First-principles data

compound & symmetry & theory & result \\
\hline
RbPH$_2$Cl$_8$ & #2 & r2SCAN+rVV10 & electron effective mass m$_n$* (density of states) 3.0 m₀; electron effective density of states (Nc) at room temperature 1.3e+20 cm⁻³; energy separation between the two lowest conduction bands 3.32 eV; hole mass 6.4 m₀; density of states effective mass of holes 8.3 m₀; effective density of states in the valence band at room temperature 6e+20 cm⁻³ \\
MgCd4O5 & I4/mmm & r2SCAN & electron effective mass m$_n$* (density of states) 0.19 m₀; electron effective density of states (Nc) at room temperature 2.1e+18 cm⁻³; energy separation between the two lowest conduction bands 2.46 eV; hole mass 1.3 m₀; density of states effective mass of holes 9.5 m₀; effective density of states in the valence band at room temperature 7.3e+20 cm⁻³ \\
MgSe$_2$ & #12 & r2SCAN+rVV10 & electron effective mass m$_n$* (density of states) 0.14 m₀; electron effective density of states (Nc) at room temperature 1.4e+18 cm⁻³; energy separation between the two lowest conduction bands 2.84 eV; hole mass 0.28 m₀; density of states effective mass of holes 0.94 m₀; effective density of states in the valence band at room temperature 2.3e+19 cm⁻³ \\
Pb$_2$CuP$_2$O$_8$ & #12 & r2SCAN & electron effective mass m$_n$* (density of states) 9.7 m₀; electron effective density of states (Nc) at room temperature 7.6e+20 cm⁻³; energy difference from the first conduction band to the next with the same spin 2.33 eV; hole mass 8.3 m₀; density of states effective mass of holes 8.7 m₀; effective density of states in the valence band at room temperature 6.4e+20 cm⁻³ \\